ωB97M-V//ωB97X-D3(BJ) predicts that the gas-phase dissociative ionization e⁻ + Ti(NH2)(NMe2) → Ti(NH2) + NMe2⁺ (rearranged) + 2 e⁻ (remark: not checked against measurements; a structure keeps a stray imaginary mode) has a thermochemical threshold energy at 0 K of 9.22 eV.

B2GP-PLYP-D3(BJ)//ωB97X-D3(BJ) gives the gas-phase dissociative electron attachment e⁻ + IrCp(NCMe) → IrCp⁻ + MeCN (NCMe: acetonitrile) (remark: not checked against measurements) a thermochemical threshold energy at 0 K of 2.12 eV.

ωB97M-V//ωB97X-D3(BJ) predicts that the dissociative attachment Pt(OH)(CH3C(NCH3)2) + e⁻ → Pt(OH) + CH3C(NCH3)2⁻ in the gas phase (Me-amd: N,N'-dimethylacetamidinato) (remark: not checked against measurements) has a thermochemical threshold energy at 0 K of 2.10 eV.

ωB97M-V//ωB97X-D3(BJ) gives the gas-phase dissociative electron attachment e⁻ + SiCl3(iPr-amd) → SiCl3 + iPr-amd⁻ (iPr-amd: N,N'-diisopropylacetamidinato) (remark: not checked against measurements) a thermochemical threshold energy at 0 K of 2.47 eV.

ωB97M-V//ωB97X-D3(BJ) predicts that the gas-phase ion-pair formation e⁻ + TeH(NHtBu) → TeH⁻ + NHtBu⁺ (rearranged) + e⁻ (remark: not checked against measurements) has a thermochemical threshold energy at 0 K of 4.85 eV.

PBE0-D3(BJ)//ωB97X-D3(BJ) predicts that the gas-phase ion-pair formation e⁻ + S(NHMe)(NEtMe) → S(NEtMe)⁻ + NHMe⁺ (rearranged) + e⁻ (remark: not checked against measurements) has a thermochemical threshold energy at 0 K of 7.17 eV.

B2GP-PLYP-D3(BJ)//ωB97X-D3(BJ) gives the gas-phase ion-pair formation e⁻ + SnCl3(NMe2) → SnCl3⁻ + NMe2⁺ (rearranged) + e⁻ (remark: not checked against measurements) a thermochemical threshold energy at 0 K of 4.14 eV.

CCSD(T)//ωB97X-D3(BJ) gives dissociative electron ionisation of isolated SnCl3(O2CH) (products: SnCl3, rearranged O2CH⁺, 2 e⁻) (remark: not checked against measurements) a thermochemical threshold energy at 0 K of 11.26 eV.